DD-r²SCANH gives neutral antisite Al on the Pb sublattice (AlPb) (site 2 of 2) in rhombohedral NaAlPb$_{2}$O$_{6}$ [R3, rhombohedral] (40-atom supercell) a computed E$_{gap}$ (HOMO-LUMO) of 1.149 eV, a net spin magnetization integrated over the cell of 1 Bohr magnetons and a maximum local spin moment of 0.282 Bohr magnetons.
HSE06 gives Sn incorporated on the Ga sublattice (SnGa) in cubic TiIrZnGa [F$\bar{4}$3m, cubic] (site fraction 1/8) a computed E$_{gap}$ (HOMO-LUMO) of 0.000 eV.
r2SCAN gives a neutral missing Hf atom (VHf) (site 1 of 2) in orthorhombic Hf$_{2}$TiGeO$_{8}$ [Pmmm, orthorhombic] (36-atom supercell) a computed E$_{gap}$ (HOMO-LUMO) of 0.000 eV.
HSE06 predicts that Ga incorporated on the Hg sublattice (GaHg) (site 3 of 3) in trigonal Cd$_{3}$Hg$_{3}$S$_{5}$Te [P3m1, trigonal] (site fraction 1/9) has a computed E$_{gap}$ (HOMO-LUMO) of 0.000 eV.
HSE06 predicts that a neutral missing In atom (VIn) (site 4 of 5) in monoclinic In$_{5}$GaAs$_{3}$Sb$_{3}$ [Cm, monoclinic] (36-atom supercell) has a computed E$_{gap}$ (HOMO-LUMO) of 0.000 eV.
HSE06 predicts that a neutral missing Si atom (VSi) (next to 2 Ge, 1 Si and 1 Sn) in orthorhombic ordered Si$_{0.5}$Ge$_{0.375}$Sn$_{0.125}$ [Amm2, orthorhombic] (32-atom supercell) has a computed E$_{gap}$ (HOMO-LUMO) of 0.000 eV.
HSE06 gives Fe incorporated on the Zr sublattice (FeZr) in zircon-type ZrSiO$_{4}$ (site fraction 1/6) a computed E$_{gap}$ (HOMO-LUMO) of 0.000 eV and a maximum local spin moment of 4.278 Bohr magnetons.
HSE03 gives V substituting for Ga in wurtzite GaN [P63mc] (1 in 24) a computed E$_{gap}$ (HOMO-LUMO) of 2.014 eV, a net spin magnetization integrated over the cell of 2 Bohr magnetons and a maximum local spin moment of 1.613 Bohr magnetons.
r2SCAN gives rhombohedral ordered Cd$_{0.25}$Hg$_{0.75}$Se$_{0.25}$Te$_{0.75}$ [R3m, rhombohedral] a computed E$_{gap}$ (HOMO-LUMO) of 0.000 eV.
r²SCAN+rVV10 gives a B atom occupying a Zn lattice site in monoclinic zinc tungstate (1/4 substitution) a computed E$_{gap}$ (HOMO-LUMO) of 1.192 eV.
LDA predicts that N incorporated on the O sublattice (NO) in rhombohedral KAlC$_{2}$O$_{6}$ [R$\bar{3}$, rhombohedral] (doped with 4.17% nitrogen) has a computed E$_{gap}$ (HOMO-LUMO) of 1.410 eV.
DD-r²SCANH predicts that neutral antisite B on the N sublattice (BN) in r-BN (64-atom supercell) has a computed E$_{gap}$ (HOMO-LUMO) of 3.565 eV.
r2SCAN predicts that neutral antisite Sb on the As sublattice (SbAs) (site 2 of 2) in orthorhombic ordered InP$_{0.125}$As$_{0.75}$Sb$_{0.125}$ [Fmm2, orthorhombic] (32-atom supercell) has a computed E$_{gap}$ (HOMO-LUMO) of 0.144 eV.
HISS predicts that Hg incorporated on the Tl sublattice (HgTl) (3-fold site) in orthorhombic Tl$_{3}$NbO$_{4}$ [Imm2, orthorhombic] (site fraction 1/12) has a computed E$_{gap}$ (HOMO-LUMO) of 1.687 eV, a net spin magnetization integrated over the cell of 1 Bohr magnetons and a maximum local spin moment of 0.195 Bohr magnetons.
HSE06+D3(BJ) predicts that I incorporated on the S sublattice (IS) (site 6 of 7) in monoclinic ordered WS$_{1.75}$Te$_{0.25}$ [Pm, monoclinic] (site fraction 1/28) has a computed E$_{gap}$ (HOMO-LUMO) of 0.000 eV.
r2SCAN predicts that Na incorporated on the Ba sublattice (NaBa) in monoclinic BaAgCrTe$_{3}$ [P2$_{1}$/m, monoclinic] (site fraction 1/4) (remark: doubtful: the moment doesn't fit the electron count, so bands are partly filled on this k-mesh) has a computed E$_{gap}$ (HOMO-LUMO) of 0.000 eV.
HSE06 predicts that Cr incorporated on the Cd sublattice (CrCd) in stannite Cu$_{2}$CdSiTe$_{4}$ [I$\bar{4}$2m, tetragonal] (site fraction 1/4) has a computed E$_{gap}$ (HOMO-LUMO) of 0.655 eV, a net spin magnetization integrated over the cell of 4 Bohr magnetons and a maximum local spin moment of 3.862 Bohr magnetons.
HSEsol gives cubic Ru$_{3}$Sn$_{7}$ [Im$\bar{3}$m, cubic] a computed E$_{gap}$ (HOMO-LUMO) of 0.000 eV.
r2SCAN predicts that N incorporated on the S sublattice (NS) in orthorhombic ordered RbCuS$_{0.5}$Te$_{0.5}$ [Amm2, orthorhombic] (site fraction 1/6) has a computed E$_{gap}$ (HOMO-LUMO) of 0.623 eV.
LDA predicts that Te incorporated on the Cr sublattice (TeCr) in C40 CrSi$_{2}$ (site fraction 1/9) has a computed E$_{gap}$ (HOMO-LUMO) of 0.000 eV.
PBEsol predicts that Bi substituting for S (next to 4 Cd) in Cd5HgS6 [P2] (1 in 12) has a computed E$_{gap}$ (HOMO-LUMO) of 0.000 eV.
r2SCAN predicts that monoclinic Ti$_{11}$PbAl$_{4}$O$_{2}$ [Pm, monoclinic] (near pair) has a computed E$_{gap}$ (HOMO-LUMO) of 0.000 eV.
HSE06 predicts that a neutral missing Te atom (VTe) (3-fold site) in triclinic Ag$_{2}$Te$_{2}$Se [P$\bar{1}$, triclinic] (30-atom supercell) has a computed E$_{gap}$ (HOMO-LUMO) of 0.000 eV.
PBEsol predicts that Ba substituting for K in K2B2S7 [P-1] (1 in 8) has a computed E$_{gap}$ (HOMO-LUMO) of 0.398 eV.